Calculated properties

- a single In adatom on α-cristobalite SiO2(101) with 4.9 single silanols per nm², unreacted with the surface: DFT-PBEsol (remark: the same calculation in r2SCAN+rVV10 missed its lab check) −E_ads, relative to the free atom (positive for stable adsorption) 0.60 eV
- Co2HfSi2 (space group I4/mmm), r2SCAN structure: PBEsol + Boltzmann transport with a constant mean free path (remark: not checked against measurements) orbital contribution to the transverse MR ratio (3-axis avg., B·λ = 100 T·nm) 0.91 %, orbital contribution to the transverse MR ratio (3-axis avg., B·λ = 1000 T·nm) 30 %, orbital Δρ/ρ (B ∥ I, three-axis average, Bℓ = 100 T nm) 0.39 %, orbital Δρ/ρ (B ∥ I, three-axis average, Bℓ = 1000 T nm) 9.1 %